Computed values

With r2SCAN+rVV10, we obtain for intermetallic Cs3Pt2 [R-3c, no. 167] a net moment of 0.00 μB/atom.